Relaxed structures from a DFT study of Nb on Ga's site in GaN (P63mc)

They can include metastable forms and reference structures, such as a clean host or a free molecule. Learned potentials proposed many of the starting structures, and made any amorphous part.

A periodic cell (Ga149N150Nb, charge +2), relaxed in r2SCAN:
300
Lattice="15.919 0 0 -7.9595 13.7863 0 0 0 15.5531" pbc="T T T"
Ga 6.381 1.84 0.001
Ga 9.536 1.84 0.001
Ga 3.256 1.861 0.017
Ga 12.66 1.861 0.017
Ga -1.649 4.648 0.017
Ga 1.646 4.648 0.017
Ga 4.792 4.606 0.002
Ga 7.958 4.599 0
Ga 11.124 4.606 0.002
Ga -3.194 7.364 0.001
Ga -0.001 7.367 0.004
Ga 3.191 7.364 0.001
Ga 6.369 7.351 0
Ga 9.547 7.351 0
Ga -4.772 10.097 0.001
Ga -1.591 10.111 0
Ga 1.588 10.111 0
Ga 4.769 10.097 0.001
Ga 7.958 10.089 0.002
Ga -6.351 12.793 0.017
Ga 6.349 12.792 0.017
Ga -3.173 12.861 0.004
Ga -0.001 12.865 0
Ga 3.171 12.861 0.004
N -0.001 1.838 1.914
N 3.184 1.84 1.954
N 6.367 1.84 1.951
N 9.549 1.84 1.951
N 12.732 1.84 1.954
N -1.596 4.597 1.954
N 1.593 4.597 1.954
N 4.774 4.595 1.952
N 7.958 4.596 1.951
N 11.143 4.595 1.952
N -3.187 7.353 1.952
N -0.002 7.352 1.954
N 3.184 7.353 1.951
N 6.367 7.353 1.951
N 9.55 7.353 1.951
N -4.778 10.109 1.951
N -1.594 10.11 1.952
N 1.591 10.11 1.952
N 4.775 10.109 1.951
N 7.958 10.111 1.952
N -6.369 12.865 1.954
N -3.186 12.868 1.954
N -0.001 12.868 1.952
N 3.183 12.868 1.954
N 6.366 12.865 1.954
Ga 1.645 0.888 2.625
Ga 4.792 0.913 2.603
Ga 7.958 0.917 2.596
Ga 11.124 0.913 2.603
Ga 14.271 0.888 2.625
Ga -0.001 3.739 2.625
Ga 3.194 3.683 2.609
Ga 6.37 3.678 2.596
Ga 9.546 3.678 2.596
Ga 12.722 3.683 2.609
Ga 4.778 6.437 2.596
Ga 7.958 6.434 2.594
Ga 11.138 6.437 2.596
Ga -1.597 6.452 2.603
Ga 1.594 6.452 2.603
Ga -3.184 9.192 2.596
Ga -0.002 9.196 2.596
Ga 3.181 9.192 2.596
Ga 6.365 9.187 2.596
Ga 9.551 9.187 2.596
Ga -4.763 11.936 2.603
Ga -1.589 11.946 2.596
Ga 1.586 11.946 2.596
Ga 4.76 11.936 2.603
Ga 7.958 11.934 2.609
N 1.588 0.921 4.548
N 4.773 0.92 4.548
N 7.958 0.919 4.545
N 11.144 0.92 4.548
N 14.329 0.921 4.548
N -0.001 3.673 4.548
N 6.366 3.676 4.545
N 9.55 3.676 4.545
N -1.593 6.432 4.548
N 1.59 6.432 4.548
N 4.774 6.434 4.545
N 7.958 6.434 4.544
N 11.142 6.434 4.545
N -3.185 9.191 4.545
N -0.001 9.191 4.545
N 3.182 9.191 4.545
N 6.366 9.192 4.545
N 9.55 9.192 4.545
N -4.778 11.95 4.548
N -1.594 11.949 4.545
N 1.591 11.949 4.545
N 4.775 11.95 4.548
N 3.181 3.676 4.55
N 12.735 3.676 4.55
N 7.958 11.95 4.55
Ga -0.001 1.838 5.199
Ga 3.19 1.842 5.197
Ga 6.37 1.84 5.188
Ga 9.547 1.84 5.188
Ga 12.726 1.842 5.197
Ga -1.6 4.601 5.197
Ga 1.597 4.601 5.197
Ga 4.78 4.599 5.189
Ga 7.958 4.597 5.186
Ga 11.136 4.599 5.189
Ga -3.188 7.355 5.188
Ga -0.001 7.357 5.19
Ga 3.186 7.355 5.188
Ga 6.368 7.352 5.186
Ga 9.549 7.352 5.186
Ga -4.777 10.106 5.188
Ga -1.593 10.11 5.187
Ga 1.59 10.11 5.187
Ga 4.774 10.107 5.188
Ga 7.958 10.104 5.189
Ga -6.368 12.859 5.197
Ga -3.182 12.866 5.19
Ga -0.001 12.867 5.187
Ga 3.179 12.865 5.19
Ga 6.365 12.859 5.197
N -0.001 1.838 7.145
N 3.181 1.838 7.144
N 6.366 1.839 7.138
N 9.55 1.839 7.138
N 12.735 1.838 7.144
N -1.592 4.595 7.144
N 1.589 4.595 7.144
N 4.774 4.596 7.139
N 7.958 4.596 7.137
N 11.142 4.596 7.139
N -3.185 7.353 7.138
N -0.001 7.353 7.139
N 3.183 7.353 7.138
N 6.366 7.353 7.137
N 9.55 7.353 7.137
N -4.778 10.11 7.138
N -1.593 10.11 7.137
N 1.591 10.11 7.137
N 4.775 10.11 7.138
N 7.958 10.11 7.139
N -6.369 12.869 7.144
N -3.185 12.867 7.139
N -0.001 12.868 7.137
N 3.182 12.867 7.139
N 6.366 12.869 7.144
Ga 1.593 0.918 7.783
Ga 4.779 0.917 7.777
Ga 7.958 0.918 7.776
Ga 11.137 0.917 7.777
Ga 14.324 0.918 7.783
Ga -0.001 3.679 7.783
Ga 3.187 3.679 7.777
Ga 6.368 3.677 7.776
Ga 9.548 3.677 7.776
Ga 12.73 3.679 7.777
Ga -1.594 6.439 7.777
Ga 1.591 6.439 7.777
Ga 4.776 6.435 7.776
Ga 7.958 6.434 7.776
Ga 11.14 6.435 7.776
Ga -3.184 9.192 7.776
Ga -0.001 9.193 7.776
Ga 3.181 9.192 7.776
Ga 6.366 9.189 7.776
Ga 9.551 9.189 7.776
Ga -4.773 11.945 7.777
Ga -1.591 11.947 7.776
Ga 1.589 11.947 7.776
Ga 4.77 11.945 7.777
Ga 7.958 11.944 7.777
N 1.591 0.919 9.745
N 4.776 0.918 9.731
N 7.958 0.918 9.729
N 11.14 0.918 9.731
N 14.325 0.919 9.745
N -0.001 3.677 9.745
N 3.184 3.678 9.733
N 6.367 3.677 9.73
N 9.549 3.677 9.73
N 12.732 3.678 9.733
N -1.594 6.436 9.731
N 1.591 6.436 9.731
N 4.775 6.434 9.73
N 7.958 6.434 9.729
N 11.142 6.434 9.73
N -3.185 9.191 9.729
N -0.001 9.192 9.729
N 3.182 9.192 9.729
N 6.366 9.191 9.73
N 9.55 9.191 9.73
N -4.775 11.947 9.731
N -1.593 11.948 9.729
N 1.59 11.948 9.729
N 4.773 11.947 9.731
N 7.958 11.946 9.733
Ga -0.001 1.838 10.358
Ga 3.194 1.842 10.357
Ga 6.37 1.84 10.364
Ga 9.546 1.84 10.364
Ga 12.723 1.842 10.357
Ga -1.602 4.604 10.357
Ga 1.599 4.604 10.357
Ga 4.781 4.599 10.365
Ga 7.958 4.597 10.365
Ga 11.135 4.599 10.365
Ga -3.189 7.356 10.364
Ga -0.001 7.358 10.364
Ga 3.186 7.356 10.364
Ga 6.368 7.352 10.365
Ga 9.549 7.352 10.365
Ga -4.776 10.106 10.364
Ga -1.593 10.11 10.365
Ga 1.59 10.111 10.365
Ga 4.773 10.106 10.364
Ga 7.958 10.103 10.365
Ga -6.366 12.856 10.357
Ga -3.181 12.865 10.364
Ga -0.001 12.867 10.365
Ga 3.178 12.865 10.364
Ga 6.363 12.856 10.357
N 3.191 1.842 12.325
N 6.368 1.84 12.32
N 9.548 1.84 12.32
N 12.726 1.842 12.325
N -1.6 4.601 12.325
N 1.597 4.601 12.325
N 4.776 4.596 12.322
N 7.958 4.596 12.32
N 11.14 4.597 12.322
N -3.187 7.354 12.32
N -0.001 7.354 12.321
N 3.185 7.354 12.32
N 6.367 7.352 12.32
N 9.549 7.353 12.32
N -4.777 10.108 12.32
N -1.593 10.11 12.32
N 1.591 10.11 12.32
N 4.775 10.108 12.32
N 7.958 10.108 12.322
N -6.368 12.859 12.325
N -3.184 12.867 12.321
N -0.001 12.867 12.32
N 3.181 12.867 12.321
N 6.365 12.859 12.325
N -0.001 1.838 12.357
Ga 1.619 0.903 12.888
Ga 14.298 0.903 12.887
Ga -0.001 3.709 12.887
Ga 4.789 0.914 12.952
Ga 7.958 0.917 12.955
Ga 11.127 0.914 12.952
Ga 3.194 3.683 12.953
Ga 6.37 3.677 12.956
Ga 9.546 3.677 12.956
Ga 12.723 3.683 12.953
Ga -1.596 6.45 12.952
Ga 1.593 6.449 12.952
Ga 4.777 6.437 12.957
Ga 7.958 6.434 12.957
Ga 11.139 6.437 12.957
Ga -3.183 9.192 12.955
Ga -0.001 9.196 12.957
Ga 3.181 9.192 12.955
Ga 6.365 9.187 12.957
Ga 9.551 9.187 12.956
Ga -4.765 11.938 12.952
Ga -1.589 11.946 12.957
Ga 1.586 11.946 12.957
Ga 4.762 11.938 12.952
Ga 7.958 11.935 12.953
N 1.605 0.911 14.915
N 4.783 0.914 14.91
N 7.958 0.916 14.91
N 11.133 0.914 14.91
N 14.311 0.911 14.915
N -0.001 3.693 14.915
N 3.182 3.677 14.914
N 6.367 3.675 14.912
N 9.549 3.675 14.912
N 12.734 3.677 14.914
N -1.593 6.444 14.91
N 1.59 6.444 14.91
N 4.773 6.435 14.912
N 7.958 6.434 14.912
N 11.143 6.435 14.912
N -3.182 9.193 14.91
N -0.002 9.193 14.912
N 3.179 9.193 14.91
N 6.364 9.191 14.912
N 9.552 9.191 14.912
N -4.768 11.944 14.91
N -1.592 11.948 14.912
N 1.589 11.948 14.912
N 4.765 11.944 14.91
N 7.958 11.948 14.914
Nb -0.001 1.838 15.516

A periodic cell (Ga149N150Nb, charge +1, net moment 1 μB), relaxed in r2SCAN:
300
Lattice="15.919 0 0 -7.9595 13.7863 0 0 0 15.5531" pbc="T T T"
Ga 3.184 1.838 0.011
Ga 7.962 4.598 -0.001
Ga 11.142 4.597 -0.001
Ga -4.777 10.106 -0.001
N -0.017 1.846 1.945
N 1.576 4.606 1.944
N 4.785 4.604 1.946
N -0.006 7.355 1.95
N -6.371 12.855 1.947
N 3.185 1.837 2.011
N 6.379 1.841 1.954
N 9.554 1.84 1.951
N 12.73 1.842 1.95
N -1.597 4.598 1.953
N 7.959 4.596 1.954
N 11.141 4.598 1.953
N -3.187 7.354 1.952
N 3.182 7.353 1.952
N 6.369 7.355 1.95
N 9.55 7.353 1.952
N -4.777 10.11 1.954
N -1.593 10.106 1.951
N 1.591 10.11 1.952
N 4.775 10.11 1.952
N 7.958 10.108 1.95
N -3.18 12.856 1.954
N 0.001 12.866 1.954
N 3.183 12.868 1.952
N 6.365 12.868 1.952
Ga 1.55 0.9 2.543
Ga 4.811 0.898 2.548
Ga 3.18 3.723 2.542
Ga 7.974 0.915 2.589
Ga 11.143 0.918 2.589
Ga 14.312 0.919 2.587
Ga -0.011 3.683 2.589
Ga 6.372 3.681 2.588
Ga 9.552 3.678 2.591
Ga 12.73 3.678 2.59
Ga -1.597 6.437 2.59
Ga 1.585 6.446 2.586
Ga 4.777 6.446 2.585
Ga 7.96 6.436 2.589
Ga 11.141 6.435 2.59
Ga -3.184 9.189 2.591
Ga 0 9.191 2.589
Ga 3.183 9.193 2.59
Ga 6.365 9.192 2.589
Ga 9.549 9.189 2.589
Ga -4.777 11.942 2.588
Ga -1.581 11.937 2.589
Ga 1.596 11.946 2.591
Ga 4.773 11.947 2.59
Ga 7.949 11.94 2.585
N 1.51 0.906 4.518
N 4.873 0.866 4.55
N 7.987 0.912 4.544
N 11.144 0.916 4.543
N 14.304 0.917 4.542
N -0.009 3.682 4.548
N 6.361 3.675 4.547
N 9.549 3.676 4.546
N 12.729 3.678 4.545
N 3.157 3.75 4.514
N -1.596 6.438 4.545
N 4.776 6.446 4.54
N 7.957 6.436 4.544
N 11.14 6.436 4.544
N 1.582 6.453 4.541
N -3.185 9.193 4.545
N 0.003 9.191 4.543
N 3.184 9.192 4.543
N 6.365 9.192 4.542
N 9.549 9.193 4.544
N -1.572 11.928 4.544
N 1.597 11.945 4.544
N 4.774 11.946 4.544
N 7.948 11.941 4.54
N -4.778 11.955 4.546
Nb 3.215 1.815 5.08
Ga 6.445 1.85 5.203
Ga 9.569 1.84 5.188
Ga 12.721 1.842 5.187
Ga -0.065 1.852 5.2
Ga -1.607 4.604 5.187
Ga 1.551 4.642 5.199
Ga 4.796 4.633 5.19
Ga 7.966 4.603 5.186
Ga 11.14 4.6 5.185
Ga -3.189 7.354 5.185
Ga -0.01 7.362 5.187
Ga 3.18 7.361 5.185
Ga 6.371 7.361 5.185
Ga 9.55 7.353 5.184
Ga -4.779 10.101 5.186
Ga -1.585 10.093 5.188
Ga 1.594 10.109 5.185
Ga 4.774 10.11 5.184
Ga 7.954 10.102 5.186
Ga -6.391 12.828 5.19
Ga -3.155 12.796 5.201
Ga 0.014 12.86 5.189
Ga 3.185 12.866 5.185
Ga 6.357 12.866 5.186
N 0.001 1.838 7.145
N 3.195 1.829 7.133
N 6.378 1.837 7.145
N 9.555 1.839 7.14
N 12.736 1.84 7.139
N -1.592 4.595 7.139
N 1.592 4.593 7.143
N 4.777 4.595 7.134
N 7.959 4.595 7.137
N 11.142 4.596 7.137
N -3.185 7.353 7.137
N -0.001 7.351 7.139
N 3.183 7.351 7.137
N 6.367 7.352 7.137
N 9.55 7.353 7.137
N -4.776 10.11 7.137
N -1.591 10.105 7.14
N 1.592 10.108 7.137
N 4.776 10.109 7.137
N 7.959 10.109 7.137
N -6.368 12.864 7.134
N -3.178 12.857 7.144
N 0.002 12.866 7.14
N 3.185 12.867 7.138
N 6.368 12.868 7.138
Ga 1.58 0.904 7.791
Ga 4.806 0.9 7.799
Ga 7.974 0.914 7.788
Ga 11.146 0.918 7.781
Ga 14.32 0.917 7.785
Ga -0.005 3.679 7.788
Ga 3.19 3.691 7.789
Ga 6.373 3.68 7.786
Ga 9.553 3.678 7.78
Ga 12.732 3.678 7.78
Ga -1.595 6.435 7.779
Ga 1.591 6.439 7.784
Ga 4.776 6.44 7.781
Ga 7.96 6.435 7.779
Ga 11.142 6.434 7.778
Ga -3.184 9.188 7.78
Ga 0.003 9.188 7.781
Ga 3.184 9.192 7.778
Ga 6.366 9.191 7.779
Ga 9.55 9.189 7.779
Ga -4.776 11.941 7.785
Ga -1.58 11.937 7.788
Ga 1.596 11.945 7.779
Ga 4.774 11.947 7.778
Ga 7.952 11.943 7.782
N 1.592 0.919 9.734
N 4.777 0.918 9.736
N 7.961 0.918 9.736
N 11.144 0.918 9.732
N 14.327 0.919 9.734
N 0 3.676 9.736
N 3.183 3.675 9.734
N 6.366 3.676 9.734
N 9.55 3.676 9.731
N 12.734 3.677 9.731
N -1.593 6.434 9.73
N 1.592 6.433 9.733
N 4.775 6.432 9.731
N 7.959 6.433 9.73
N 11.142 6.434 9.73
N -3.185 9.191 9.731
N 0 9.19 9.731
N 3.184 9.19 9.729
N 6.367 9.191 9.73
N 9.551 9.191 9.73
N -4.776 11.949 9.734
N -1.591 11.947 9.736
N 1.593 11.947 9.731
N 4.776 11.948 9.729
N 7.96 11.949 9.731
Ga -0.003 1.839 10.376
Ga 3.183 1.838 10.376
Ga 6.372 1.839 10.378
Ga 9.554 1.839 10.373
Ga 12.733 1.84 10.371
Ga -1.596 4.597 10.371
Ga 1.59 4.597 10.376
Ga 4.777 4.597 10.377
Ga 7.961 4.597 10.371
Ga 11.142 4.597 10.37
Ga -3.186 7.352 10.37
Ga -0.002 7.353 10.371
Ga 3.184 7.354 10.371
Ga 6.368 7.353 10.37
Ga 9.551 7.353 10.37
Ga -4.777 10.107 10.371
Ga -1.592 10.106 10.372
Ga 1.593 10.109 10.37
Ga 4.775 10.11 10.369
Ga 7.959 10.108 10.37
Ga -6.369 12.865 10.377
Ga -3.183 12.862 10.378
Ga 0.003 12.865 10.374
Ga 3.184 12.866 10.371
Ga 6.366 12.866 10.371
N 0.001 1.837 12.327
N 3.184 1.838 12.329
N 6.366 1.837 12.329
N 9.551 1.839 12.324
N 12.734 1.839 12.323
N -1.594 4.596 12.322
N 1.593 4.594 12.327
N 4.774 4.594 12.328
N 7.959 4.596 12.322
N 11.142 4.596 12.322
N -3.185 7.353 12.322
N -0.002 7.352 12.322
N 3.183 7.353 12.322
N 6.367 7.353 12.321
N 9.55 7.353 12.322
N -4.776 10.11 12.322
N -1.593 10.109 12.324
N 1.592 10.11 12.322
N 4.775 10.11 12.321
N 7.959 10.11 12.322
N -6.368 12.869 12.328
N -3.184 12.868 12.329
N 0 12.867 12.325
N 3.184 12.867 12.322
N 6.367 12.867 12.322
Ga 1.592 0.92 12.968
Ga 4.775 0.919 12.968
Ga 7.962 0.918 12.961
Ga 11.143 0.918 12.96
Ga 14.323 0.918 12.959
Ga -0.004 3.678 12.959
Ga 3.183 3.676 12.968
Ga 6.37 3.678 12.961
Ga 9.552 3.677 12.961
Ga 12.733 3.677 12.961
Ga -1.594 6.435 12.96
Ga 1.591 6.437 12.959
Ga 4.775 6.437 12.959
Ga 7.959 6.434 12.96
Ga 11.142 6.434 12.96
Ga -3.185 9.19 12.961
Ga 0 9.191 12.96
Ga 3.184 9.192 12.96
Ga 6.366 9.191 12.959
Ga 9.55 9.19 12.96
Ga -4.776 11.945 12.961
Ga -1.59 11.946 12.962
Ga 1.593 11.947 12.961
Ga 4.774 11.947 12.96
Ga 7.956 11.946 12.96
N 1.593 0.921 14.93
N 4.774 0.92 14.931
N 7.961 0.918 14.915
N 11.142 0.918 14.913
N 14.323 0.918 14.912
N -0.005 3.679 14.911
N 3.182 3.674 14.929
N 6.37 3.677 14.914
N 9.551 3.677 14.914
N 12.733 3.677 14.914
N -1.594 6.435 14.914
N 1.59 6.437 14.912
N 4.775 6.436 14.912
N 7.959 6.434 14.914
N 11.142 6.434 14.914
N -3.185 9.191 14.914
N 0 9.192 14.913
N 3.183 9.192 14.913
N 6.366 9.191 14.912
N 9.55 9.191 14.914
N -4.775 11.946 14.915
N -1.59 11.947 14.915
N 1.592 11.948 14.914
N 4.775 11.948 14.913
N 7.956 11.947 14.913
Ga -0.012 1.843 15.542
Ga 6.376 1.841 15.546
Ga 12.731 1.84 15.549
Ga 1.581 4.603 15.541
Ga 4.782 4.602 15.542
Ga -0.004 7.355 15.549
Ga 3.182 7.355 15.549
Ga 6.368 7.355 15.549
Ga 7.958 10.108 15.549
Ga -6.37 12.858 15.543
Ga -3.182 12.858 15.546
Ga 6.364 12.867 15.55
Ga 9.554 1.84 15.55
Ga -1.598 4.599 15.551
Ga -3.186 7.353 15.551
Ga 9.551 7.353 15.551
Ga -1.592 10.107 15.55
Ga 1.592 10.11 15.551
Ga 4.775 10.11 15.551
Ga 0.003 12.866 15.551
Ga 3.183 12.867 15.551

A periodic cell (Ga149N150Nb, charge +2), relaxed in HSEsol:
300
Lattice="15.8109 0 0 -7.9054 13.6926 0 0 0 15.4283" pbc="T T T"
Ga 3.233 1.848 0.016
Ga 6.337 1.828 -0.001
Ga 9.471 1.828 -0.001
Ga 12.575 1.848 0.016
Ga -1.638 4.616 0.016
Ga 1.635 4.616 0.016
Ga 4.76 4.575 0
Ga 11.048 4.575 0
Ga -3.172 7.314 -0.001
Ga -0.001 7.317 0.003
Ga 3.169 7.314 -0.001
Ga -4.739 10.028 -0.001
Ga -1.58 10.043 -0.001
Ga 1.578 10.043 -0.001
Ga 4.736 10.029 -0.001
Ga 7.904 10.021 0
Ga -6.309 12.706 0.016
Ga 6.306 12.706 0.016
Ga -3.152 12.773 0.003
Ga -0.001 12.778 -0.001
Ga 3.149 12.773 0.003
N -0.002 1.826 1.893
N 3.162 1.827 1.939
N 6.323 1.827 1.936
N 9.485 1.827 1.936
N 12.646 1.828 1.939
N -1.585 4.565 1.939
N 1.582 4.565 1.939
N 4.741 4.564 1.937
N 7.904 4.565 1.936
N 11.067 4.564 1.937
N -3.165 7.303 1.936
N -0.001 7.301 1.939
N 3.162 7.303 1.936
N 6.323 7.303 1.936
N 9.485 7.303 1.936
N -4.746 10.04 1.936
N -1.583 10.041 1.937
N 1.58 10.041 1.937
N 4.743 10.041 1.936
N 7.904 10.043 1.937
N -6.327 12.778 1.939
N -3.165 12.781 1.939
N -0.001 12.781 1.936
N 3.162 12.781 1.939
N 6.323 12.778 1.939
Ga 1.633 0.882 2.602
Ga 4.759 0.908 2.581
Ga 7.904 0.911 2.574
Ga 11.049 0.908 2.581
Ga 14.175 0.882 2.602
Ga -0.001 3.713 2.602
Ga 3.172 3.658 2.587
Ga 6.327 3.653 2.574
Ga 9.481 3.653 2.574
Ga 12.635 3.658 2.587
Ga -1.586 6.408 2.581
Ga 1.584 6.408 2.581
Ga 4.745 6.393 2.574
Ga 7.904 6.39 2.572
Ga 11.063 6.393 2.574
Ga -3.162 9.129 2.574
Ga -0.001 9.133 2.573
Ga 3.159 9.13 2.574
Ga 6.322 9.124 2.574
Ga 9.486 9.124 2.574
Ga -4.731 11.855 2.581
Ga -1.578 11.865 2.573
Ga 1.576 11.865 2.573
Ga 4.728 11.855 2.581
Ga 7.904 11.854 2.587
N 1.576 0.915 4.512
N 4.74 0.914 4.513
N 7.904 0.913 4.509
N 11.068 0.913 4.513
N 14.232 0.915 4.512
N -0.001 3.647 4.512
N 3.159 3.651 4.515
N 6.322 3.651 4.509
N 9.486 3.651 4.509
N 12.649 3.651 4.515
N -1.582 6.388 4.513
N 1.579 6.388 4.513
N 4.741 6.39 4.509
N 7.904 6.39 4.508
N 11.067 6.39 4.509
N -3.164 9.129 4.509
N -0.001 9.128 4.509
N 3.161 9.129 4.509
N 6.323 9.129 4.509
N 9.485 9.129 4.509
N -4.746 11.869 4.513
N -1.583 11.867 4.509
N 1.58 11.867 4.509
N 4.743 11.869 4.513
N 7.904 11.869 4.515
Ga 6.326 1.827 5.146
Ga 9.482 1.827 5.146
Ga 4.747 4.567 5.146
Ga 7.904 4.566 5.143
Ga 11.061 4.568 5.147
Ga -3.167 7.305 5.145
Ga -0.001 7.307 5.147
Ga 3.164 7.305 5.145
Ga 6.324 7.302 5.143
Ga 9.484 7.302 5.143
Ga -4.745 10.038 5.146
Ga -1.582 10.042 5.144
Ga 1.579 10.042 5.144
Ga 4.742 10.038 5.145
Ga 7.904 10.035 5.147
Ga -3.16 12.778 5.147
Ga -0.001 12.78 5.144
Ga 3.158 12.778 5.147
Ga -0.001 1.826 5.158
Ga 3.168 1.829 5.155
Ga 12.64 1.829 5.155
Ga -1.589 4.569 5.155
Ga 1.586 4.569 5.155
Ga -6.325 12.772 5.155
Ga 6.322 12.772 5.155
N -0.001 1.826 7.091
N 3.159 1.825 7.089
N 6.323 1.826 7.082
N 9.485 1.826 7.082
N 12.649 1.825 7.089
N -1.581 4.563 7.089
N 1.578 4.563 7.089
N 4.742 4.564 7.083
N 7.904 4.565 7.08
N 11.066 4.564 7.083
N -3.164 7.303 7.082
N -0.001 7.303 7.083
N 3.161 7.303 7.082
N 6.323 7.303 7.08
N 9.485 7.303 7.08
N -4.745 10.041 7.082
N -1.583 10.041 7.08
N 1.58 10.041 7.08
N 4.742 10.042 7.082
N 7.904 10.042 7.083
N -6.326 12.782 7.089
N -3.164 12.78 7.083
N -0.001 12.78 7.08
N 3.161 12.78 7.083
N 6.323 12.782 7.089
Ga 1.582 0.912 7.722
Ga 4.746 0.911 7.714
Ga 7.904 0.912 7.712
Ga 11.062 0.911 7.714
Ga 14.226 0.912 7.722
Ga -0.001 3.654 7.722
Ga 3.165 3.654 7.715
Ga 6.325 3.652 7.713
Ga 9.483 3.652 7.713
Ga 12.643 3.654 7.715
Ga -1.583 6.395 7.714
Ga 1.58 6.395 7.714
Ga 4.743 6.392 7.713
Ga 7.904 6.39 7.712
Ga 11.065 6.392 7.713
Ga -3.163 9.129 7.712
Ga -0.001 9.131 7.712
Ga 3.16 9.129 7.712
Ga 6.322 9.127 7.713
Ga 9.486 9.127 7.713
Ga -4.741 11.864 7.714
Ga -1.58 11.866 7.712
Ga 1.578 11.866 7.712
Ga 4.738 11.864 7.714
Ga 7.904 11.862 7.715
N 1.58 0.913 9.67
N 4.744 0.912 9.654
N 7.904 0.912 9.651
N 11.064 0.912 9.654
N 14.228 0.913 9.67
N -0.002 3.652 9.67
N 3.163 3.653 9.657
N 6.324 3.652 9.652
N 9.485 3.652 9.652
N 12.645 3.653 9.657
N -1.583 6.392 9.654
N 1.58 6.392 9.654
N 4.742 6.391 9.652
N 7.904 6.39 9.651
N 11.066 6.391 9.652
N -3.163 9.129 9.651
N -0.001 9.129 9.651
N 3.16 9.129 9.651
N 6.323 9.128 9.652
N 9.485 9.128 9.652
N -4.743 11.866 9.654
N -1.582 11.867 9.651
N 1.579 11.867 9.651
N 4.74 11.866 9.654
N 7.904 11.865 9.657
Ga -0.001 1.826 10.276
Ga 3.172 1.829 10.275
Ga 6.327 1.827 10.28
Ga 9.481 1.827 10.28
Ga 12.636 1.829 10.275
Ga -1.591 4.573 10.275
Ga 1.588 4.573 10.275
Ga 4.748 4.568 10.281
Ga 7.904 4.566 10.281
Ga 11.06 4.568 10.281
Ga -3.167 7.306 10.28
Ga -0.001 7.308 10.28
Ga 3.164 7.306 10.28
Ga 6.324 7.302 10.281
Ga 9.484 7.302 10.281
Ga -4.744 10.037 10.28
Ga -1.582 10.042 10.281
Ga 1.579 10.042 10.281
Ga 4.741 10.037 10.28
Ga 7.904 10.034 10.281
Ga -6.323 12.768 10.275
Ga -3.159 12.778 10.28
Ga -0.001 12.779 10.281
Ga 3.157 12.778 10.28
Ga 6.32 12.768 10.275
N 3.169 1.829 12.228
N 6.325 1.827 12.222
N 9.483 1.827 12.222
N 12.639 1.829 12.228
N -1.589 4.57 12.228
N 1.587 4.57 12.228
N 4.744 4.566 12.224
N 7.904 4.565 12.222
N 11.064 4.566 12.224
N -3.166 7.304 12.222
N -0.001 7.304 12.223
N 3.163 7.304 12.222
N 6.324 7.303 12.222
N 9.484 7.302 12.222
N -4.745 10.039 12.222
N -1.583 10.041 12.222
N 1.58 10.041 12.222
N 4.742 10.039 12.222
N 7.904 10.039 12.224
N -6.324 12.771 12.228
N -3.163 12.779 12.223
N -0.001 12.78 12.222
N 3.16 12.779 12.223
N 6.322 12.771 12.228
N -0.001 1.826 12.262
Ga 1.607 0.897 12.784
Ga 4.757 0.908 12.847
Ga 7.904 0.911 12.85
Ga 11.051 0.908 12.847
Ga 14.201 0.897 12.784
Ga -0.001 3.684 12.784
Ga 3.172 3.658 12.848
Ga 12.636 3.658 12.848
Ga -1.586 6.406 12.847
Ga 1.583 6.406 12.847
Ga -3.162 9.13 12.85
Ga 3.159 9.13 12.85
Ga -4.733 11.857 12.847
Ga 4.73 11.857 12.847
Ga 7.904 11.854 12.848
Ga 6.327 3.653 12.851
Ga 9.481 3.653 12.851
Ga 4.745 6.394 12.851
Ga 7.904 6.39 12.852
Ga 11.063 6.393 12.851
Ga -0.001 9.133 12.851
Ga 6.322 9.124 12.851
Ga 9.486 9.124 12.851
Ga -1.578 11.865 12.851
Ga 1.576 11.865 12.851
N 1.591 0.907 14.799
N 4.75 0.908 14.791
N 7.904 0.909 14.791
N 11.058 0.908 14.791
N 14.218 0.907 14.799
N 6.324 3.65 14.793
N 9.485 3.65 14.793
N -0.001 3.664 14.799
N 3.161 3.651 14.795
N 12.647 3.652 14.795
N -1.582 6.4 14.791
N 1.579 6.4 14.791
N 4.74 6.392 14.793
N 7.904 6.39 14.793
N 11.068 6.392 14.793
N -3.16 9.13 14.791
N -0.001 9.13 14.792
N 3.158 9.131 14.791
N 6.321 9.129 14.793
N 9.487 9.129 14.793
N -4.736 11.863 14.791
N -1.581 11.866 14.792
N 1.578 11.866 14.792
N 4.733 11.863 14.791
N 7.904 11.867 14.795
Nb -0.001 1.826 15.39
Ga 7.904 4.567 15.426
Ga 6.325 7.302 15.426
Ga 9.483 7.302 15.426
